Calculated properties

cubic Y2O3 in Ia-3, interstitial O next to interstitial O | PBE0 | association energy for O_i^{+} + O_i^{+} -> (O_i-O_i)^{2+} (positive if bound) -0.21 eV | association energy for O_i^{0} + O_i^{+} -> (O_i-O_i)^{+} (positive if bound) 0.19 eV | association energy for O_i^{0} + O_i^{0} -> (O_i-O_i)^{0} (positive if bound) 0.09 eV | association energy for O_i^{2-} + O_i^{0} -> (O_i-O_i)^{2-} (positive if bound) 0.35 eV
AlN, oxygen–titanium complex (O_N–Ti_Al) | PBE0 | association energy for O_N^{+} + Ti_Al^{+} -> (O_N-Ti_Al)^{2+} (positive if bound) -0.76 eV | association energy for O_N^{+} + Ti_Al^{0} -> (O_N-Ti_Al)^{+} (positive if bound) 0.30 eV | association energy for O_N^{+} + Ti_Al^{-} -> (O_N-Ti_Al)^{0} (positive if bound) 1.21 eV | association energy for O_N^{0} + Ti_Al^{-} -> (O_N-Ti_Al)^{-} (positive if bound) 1.23 eV
A-type La2O3, hafnium–silicon complex (Hf_La–Si_La) | HSE06 (remark: the host may rearrange around Hf_La–Si_La(+4)) | association energy for Hf_La^{+} + Si_La^{+} + 2 h⁺ -> (Hf_La-Si_La)^{4+} (positive if bound) 0.68 eV
monoclinic HfO2 in P21/c, La on Hf's site next to Si on Hf's site | HSE06 | association energy for La_Hf^{0} + Si_Hf^{0} -> (La_Hf-Si_Hf)^{0} (positive if bound) 1.31 eV | association energy for La_Hf^{-} + Si_Hf^{0} -> (La_Hf-Si_Hf)^{-} (positive if bound) 0.81 eV
ordered Hf0.5Zr0.5O2 in Pc, scandium–strontium complex (Sc_Hf–Sr_Hf), chemically ordered alloy | r2SCAN (remark: the host may rearrange around Sc_Hf–Sr_Hf(+2); the host may rearrange around Sr_Hf(+2)) | association energy for Sc_Hf^{0} + Sr_Hf^{2+} -> (Sc_Hf-Sr_Hf)^{2+} (positive if bound) 0.45 eV
Si, gallium–indium complex (Ga_Si–In_Si) | r2SCAN | association energy for Ga_Si^{-} + In_Si^{-} -> (Ga_Si-In_Si)^{2-} (positive if bound) -0.60 eV
α-quartz SiO2, zirconium–fluorine complex (Zr_Si–F_i) | PBE0 (remark: Zr_Si–F_i can rearrange into a lower defect; F_i can rearrange into a lower defect) | association energy for Zr_Si^{0} + F_i^{0} -> (Zr_Si-F_i)^{0} (positive if bound) 0.82 eV | association energy for Zr_Si^{0} + F_i^{-} -> (Zr_Si-F_i)^{-} (positive if bound) 0.93 eV
monoclinic ZrO2, oxygen divacancy (V_O–V_O) | PBE0 | association energy for V_O^{2+} + V_O^{2+} -> (V_O-V_O)^{4+} (positive if bound) -0.68 eV | association energy for V_O^{+} + V_O^{2+} -> (V_O-V_O)^{3+} (positive if bound) -0.34 eV | association energy for V_O^{+} + V_O^{+} -> (V_O-V_O)^{2+} (positive if bound) -0.21 eV | association energy for V_O^{0} + V_O^{+} -> (V_O-V_O)^{+} (positive if bound) 0.06 eV | association energy for V_O^{0} + V_O^{0} -> (V_O-V_O)^{0} (positive if bound) 0.04 eV | association energy for V_O^{-} + V_O^{0} -> (V_O-V_O)^{-} (positive if bound) 0.28 eV
beta-Si3N4 in P63/m, Si on N's site next to Ti on Si's site | HSE06 | association energy for Si_N^{2+} + Ti_Si^{0} + h⁺ -> (Si_N-Ti_Si)^{3+} (positive if bound) 3.40 eV | association energy for Si_N^{2+} + Ti_Si^{0} -> (Si_N-Ti_Si)^{2+} (positive if bound) 1.89 eV | association energy for Si_N^{+} + Ti_Si^{0} -> (Si_N-Ti_Si)^{+} (positive if bound) 0.38 eV | association energy for Si_N^{+} + Ti_Si^{-} -> (Si_N-Ti_Si)^{0} (positive if bound) 1.37 eV | association energy for Si_N^{-} + Ti_Si^{-} -> (Si_N-Ti_Si)^{2-} (positive if bound) -0.21 eV
bixbyite In2O3, germanium–silicon complex (Ge_In–Si_In) | r2SCAN | association energy for Ge_In^{+} + Si_In^{+} -> (Ge_In-Si_In)^{2+} (positive if bound) -0.13 eV
GaAs, copper–gallium complex (Cu_Ga–Ga_As) | HSE06 (remark: Cu_Ga–Ga_As(+2) can rearrange into a lower defect; Cu_Ga–Ga_As can rearrange into a lower defect) | association energy for p-type limit, EF = Ev (positive if bound) 2.27 eV
α-Al2O3, carbon–zirconium complex (C_Al–Zr_Al) | r2SCAN (remark: C_Al–Zr_Al(-3) has rearranged away from the named sites; the host may rearrange around C_Al–Zr_Al(-3); the host may rearrange around C_Al(-3)) | association energy for C_Al^{3-} + Zr_Al^{0} -> (C_Al-Zr_Al)^{3-} (positive if bound) 2.94 eV
4H-SiC, oxygen–oxygen complex (O_i–O_i) | HSE06 | association energy for O_i^{0} + O_i^{0} -> (O_i-O_i)^{0} (positive if bound) 1.14 eV | association energy for O_i^{2-} + O_i^{0} -> (O_i-O_i)^{2-} (positive if bound) 1.38 eV
beta-Ga2O3 in C2/m, beryllium–nitrogen complex (Be_Ga–N_O) | HSE06 (remark: Be_Ga–N_O(+2) has rearranged away from the named sites; the host may rearrange around Be_Ga–N_O(+2)) | association energy for Be_Ga^{0} + N_O^{2+} -> (Be_Ga-N_O)^{2+} (positive if bound) 1.66 eV
InGaZnO4 in P2/m, indium–oxygen divacancy (V_In–V_O), chemically ordered alloy | HSE06 | association energy for EF = Ev + Eg/2 (positive if bound) 2.62 eV | association energy for n-type limit, EF = Ec (positive if bound) 1.71 eV
HfSiO4 in I4_1/amd, fluorine–nitrogen complex (F_O–N_O) | HSE06 (remark: the host may rearrange around F_O–N_O(-2); the host may rearrange around F_O(-1)) | association energy for n-type limit, EF = Ec (positive if bound) -0.19 eV
BN in F-43m, beryllium–magnesium complex (Be_B–Mg_B) | r2SCAN | association energy for Be_B^{-} + Mg_B^{+} -> (Be_B-Mg_B)^{0} (positive if bound) 0.74 eV | association energy for Be_B^{-} + Mg_B^{0} -> (Be_B-Mg_B)^{-} (positive if bound) 0.29 eV | association energy for Be_B^{-} + Mg_B^{-} -> (Be_B-Mg_B)^{2-} (positive if bound) -0.75 eV